[r2SCAN ΔSCF on r2SCAN+rVV10 geometries] hydroxyl-terminated hexagonal La2O3(0001) with a surface OH density of 10.0 nm⁻², O atom (in C4H10AlO; bonded to C and Al, and to La of the surface; accepting 2 H bonds from O) of the adsorbed product of the step O-H* + AlMe2(OiPr) → O-AlMe(OiPr)* + CH4, coverage 0.83 per nm² (remark: its lab check passed, but had no case like this; one of several forms of this termination; the surface is metastable, as it has a lower form; the substrate's O line converged slowly; the product may have lower forms): initial-state component of the O 1s binding energy shift with respect to the substrate line = 1.50 eV
[r2SCAN ΔSCF on r2SCAN+rVV10 geometries] α-cristobalite SiO2(101) slab with single (Q3) silanols at a coverage of 4.9 nm⁻², O atom (in CH3O3Zn; bonded to C, O and Zn) of the adsorbed product of the step O-ZnMe* + O3 → O-Zn(OOOMe)* (earlier: ZnMe2 binds at O-H and loses Me as CH4), coverage 0.61 per nm² (remark: not checked against measurements; the product may have lower forms): O 1s BE shift due to initial-state effects (reference: O attached to one O in an isolated O3 molecule) = -0.32 eV